First-principles data

According to PBEsol, CsNdS2 (P63/mmc) (-1.5% biaxial strain in the (0001) plane) has a net magnetic moment μ of 0.75 μB/atom. According to BLYP, In4AlP4Sb (Imm2) has a ΔE_f of -0.34 eV per atom. At the HSE06 level, WRu2 (P-1) shows a ΔE_f of 0.13 eV per atom. At the OFR2 level, BaAg3Ga (I4mm) shows a mean atomic volume of 23.3 Å^3/atom.